DFT results

Crystal, Case, Method, Remark, Oxygen-17 quadrupolar coupling C_Q [MHz]
amorphous InGaZnO4 of low density (5.53 g/cm³), "O atom (bonded to 1 In, 1 Ga and 1 Zn; 3.56 Å from the defect) at interstitial H (charge +1; as a hydroxyl; nearest metals Ga at 2.4 Å, Ga at 2.5 Å, In at 2.7 Å, Ga at 2.8 Å and In at 3.5 Å)", HSE06 on r2SCAN geometries, such values missed their lab check; a learned potential made the glass, 5.48